Simulation summary

| crystal | case | method | remark | static relative permittivity ε_r normal to c at constant strain | ε_∥(0) for E ∥ c at fixed strain |
|---|---|---|---|---|---|
| wurtzite AlN with Zn on 18.8% of the cation sites and compensating vacancies on 6.25% of the N sites | stress-free, one quasi-random Al39Zn9N45 cell | LDA | - | 8.29 | 10.11 |
| wurtzite GaN with Mg on 12.5% of the cation sites and Si on 12.5% of the cation sites | stress-free, one quasi-random Ga36Mg6Si6N48 cell | r2SCAN | not checked against measurements | 9.66 | 10.64 |
| O-doped wurtzite AlN with O on 6.25% of anion sites and charge-compensating vacancies on 2.08% of cation sites | (0001)-oriented layer strained +3% along both in-plane axes, Al47N45O3 cell | PBEsol | not checked against measurements | 8.56 | 11.24 |
| wurtzite AlN with Mg on 25% of the cation sites and Ge on 25% of the cation sites | stress-free, one quasi-random Al24Mg12Ge12N48 cell | r2SCAN | - | 8.54 | 9.68 |
| wurtzite Al0.75Sc0.25N in which Ca replaces 4.17% of the cations and O replaces 4.17% of the anions | relaxed lattice parameters and positions (zero stress), one Al34Sc12Ca2N46O2 SQS, no configurational averaging | HSE06 | - | 8.98 | 12.33 |
| magnesium- and niobium-codoped wurtzite GaN, with 8.33% and 4.17% of cation sites occupied, respectively | relaxed lattice parameters and positions (zero stress), one Ga42Mg4Nb2N48 SQS, no configurational averaging | LDA | not checked against measurements | 10.22 | 11.45 |
| magnesium- and molybdenum-codoped wurtzite GaN, with 25% and 8.33% of cation sites occupied, respectively | relaxed lattice parameters and positions (zero stress), one Ga32Mg12Mo4N48 SQS, no configurational averaging | HSE06 | not checked against measurements | 11.64 | 12.89 |
| O-doped wurtzite Ga0.75Sc0.25N with O on 12.5% of anion sites and charge-compensating vacancies on 4.17% of cation sites | relaxed lattice parameters and positions (zero stress), one Ga34Sc12N42O6 SQS, no configurational averaging | HSE06 | not checked against measurements | 9.58 | 11.79 |
| strontium- and germanium-codoped wurtzite GaN, with 16.7% and 16.7% of cation sites occupied, respectively | relaxed lattice parameters and positions (zero stress), one Ga32Sr8Ge8N48 SQS, no configurational averaging | PBEsol | not checked against measurements; linear only in small fields | 12.43 | 15.75 |
| wurtzite Ga0.75Sc0.25N with Y on 12.5% of the cation sites | stress-free, one quasi-random Ga30Sc12Y6N48 cell | LDA | not checked against measurements | 11.47 | 15.69 |
| zinc- and zirconium-codoped wurtzite AlN, with 4.17% and 4.17% of cation sites occupied, respectively | relaxed lattice parameters and positions (zero stress), one Al44Zn2Zr2N48 SQS, no configurational averaging | r2SCAN | - | 8.28 | 10.08 |
| calcium- and zirconium-codoped wurtzite AlN, with 16.7% and 16.7% of cation sites occupied, respectively | film orientation (0001), +3% biaxial strain, Al32Ca8Zr8N48 simulation cell, one quasi-random structure | LDA | not checked against measurements | 11.16 | 15.40 |
| wurtzite AlN with B on 4.17% of the cation sites | (0001) film at +1% biaxial strain, one quasi-random Al46B2N48 cell | r2SCAN | not checked against measurements | 8.24 | 9.51 |
| wurtzite Ga0.75Sc0.25N alloyed with Al at 16.7% of the cation sites | relaxed lattice parameters and positions (zero stress), one Ga28Sc12Al8N48 SQS, no configurational averaging | PBEsol | not checked against measurements | 10.67 | 13.12 |
| wurtzite ZnO alloyed with Cd at 33.3% of the cation sites | relaxed lattice parameters and positions (zero stress), one Zn32Cd16O48 SQS, no configurational averaging | HSE06 | not checked against measurements | 8.82 | 9.85 |
| zinc- and titanium-codoped wurtzite GaN, with 8.33% and 8.33% of cation sites occupied, respectively | film orientation (0001), -2% biaxial strain, Ga40Zn4Ti4N48 simulation cell, one quasi-random structure | r2SCAN | not checked against measurements | 10.00 | 11.92 |